Simulation summary

Pt2NiSc2 [Immm] | r2SCAN | field gradient Vzz (Sc) -2.84 ×10²¹ V/m² | field gradient's asymmetry (Sc) 0.03 | quadrupole coupling size (Sc) 15.1 MHz | highest NQR line (Sc) 3.24 MHz | field gradient Vzz (Ni) 4.66 ×10²¹ V/m² | field gradient's asymmetry (Ni) 0.20
Ni16Zr3Lu5As12 [P-62m] | r2SCAN | field gradient Vzz (Zr) -4.14 ×10²¹ V/m² | field gradient's asymmetry (Zr) 0.55 | quadrupole coupling size (Zr) 17.6 MHz | highest NQR line (Zr) 5.02 MHz
ScMgSn [Pnma] | r2SCAN | field gradient Vzz (Sc) -0.76 ×10²¹ V/m² | field gradient's asymmetry (Sc) 0.02 | quadrupole coupling size (Sc) 4.04 MHz | highest NQR line (Sc) 0.867 MHz | field gradient Vzz (Mg) 0.24 ×10²¹ V/m² | field gradient's asymmetry (Mg) 0.94
Ac4N2Se2S [C2/m] | r2SCAN+rVV10 | field gradient Vzz (N) -1.56 ×10²¹ V/m² | field gradient's asymmetry (N) 0.70 | quadrupole coupling size (N) 0.772 MHz | highest NQR line (N) 0.714 MHz | field gradient Vzz (Se) -1.66 ×10²¹ V/m² | field gradient's asymmetry (Se) 0.57
In2Pd2Mg [P4/mbm] | r2SCAN | field gradient Vzz (Mg) 2.38 ×10²¹ V/m² | field gradient's asymmetry (Mg) 0.00 | quadrupole coupling size (Mg) 11.4 MHz | highest NQR line (Mg) 3.43 MHz | field gradient Vzz (Pd) -3.36 ×10²¹ V/m² | field gradient's asymmetry (Pd) 0.78
barite-type lead chromate | r2SCAN | field gradient Vzz (Pb) 17.8 ×10²¹ V/m² | field gradient's asymmetry (Pb) 0.51 | field gradient Vzz (Cr) -1.38 ×10²¹ V/m² | field gradient's asymmetry (Cr) 0.61 | quadrupole coupling size (Cr) 4.99 MHz | highest NQR line (Cr) 2.65 MHz
BaNa6O4 [P4_2/nmc] | r2SCAN | field gradient Vzz (Ba) 5.47 ×10²¹ V/m² | field gradient's asymmetry (Ba) 0.00 | quadrupole coupling size (Ba) 31.2 MHz | highest NQR line (Ba) 15.6 MHz | field gradient Vzz (O) -3.04 ×10²¹ V/m² | field gradient's asymmetry (O) 0.39
Au3Cu [I4/mmm] | r2SCAN | field gradient Vzz (Cu) -0.10 ×10²¹ V/m² | field gradient's asymmetry (Cu) 0.00 | quadrupole coupling size (Cu) 0.507 MHz | highest NQR line (Cu) 0.253 MHz
Sr2Cu2CoO2Se2 [I4/mmm] | r2SCAN | field gradient Vzz (O) 5.99 ×10²¹ V/m² | field gradient's asymmetry (O) 0.06 | quadrupole coupling size (O) 3.71 MHz | highest NQR line (O) 1.11 MHz | field gradient Vzz (Se) 5.29 ×10²¹ V/m² | field gradient's asymmetry (Se) 0.00
AuMn3N [Pm-3m] | r2SCAN | field gradient Vzz (Mn) -4.40 ×10²¹ V/m² | field gradient's asymmetry (Mn) 0.00 | quadrupole coupling size (Mn) 35.1 MHz | highest NQR line (Mn) 10.5 MHz | field gradient Vzz (Au) 0.00 ×10²¹ V/m² | field gradient Vzz (N) 0.00 ×10²¹ V/m²
AuRhLa3O [P2_1/m] | r2SCAN | field gradient Vzz (Rh) 3.57 ×10²¹ V/m² | field gradient's asymmetry (Rh) 0.63 | field gradient Vzz (O) 0.34 ×10²¹ V/m² | field gradient's asymmetry (O) 0.99 | quadrupole coupling size (O) 0.214 MHz | highest NQR line (O) 0.057 MHz
AlZn3Zr2 [Pmm2] | r2SCAN | field gradient Vzz (Al) 2.25 ×10²¹ V/m² | field gradient's asymmetry (Al) 0.11 | quadrupole coupling size (Al) 7.98 MHz | highest NQR line (Al) 2.39 MHz
Mg2MnNi2 [Immm] | r2SCAN | field gradient Vzz (Mg) -1.36 ×10²¹ V/m² | field gradient's asymmetry (Mg) 0.22 | quadrupole coupling size (Mg) 6.54 MHz | highest NQR line (Mg) 1.94 MHz | field gradient Vzz (Mn) 7.28 ×10²¹ V/m² | field gradient's asymmetry (Mn) 0.68
Ni2Au [Fd-3m] | r2SCAN | field gradient Vzz (Ni) 2.17 ×10²¹ V/m² | field gradient's asymmetry (Ni) 0.00 | quadrupole coupling size (Ni) 8.50 MHz | highest NQR line (Ni) 4.25 MHz | field gradient Vzz (Au) 0.00 ×10²¹ V/m²
Ga9ZrSc2 [P4/mmm] | r2SCAN | field gradient Vzz (Zr) -0.89 ×10²¹ V/m² | field gradient's asymmetry (Zr) 0.00 | quadrupole coupling size (Zr) 3.80 MHz | highest NQR line (Zr) 1.14 MHz
In2CoMg [Cmcm] | r2SCAN | field gradient Vzz (Mg) 1.48 ×10²¹ V/m² | field gradient's asymmetry (Mg) 0.93 | quadrupole coupling size (Mg) 7.13 MHz | highest NQR line (Mg) 1.91 MHz | field gradient Vzz (Co) -2.81 ×10²¹ V/m² | field gradient's asymmetry (Co) 0.71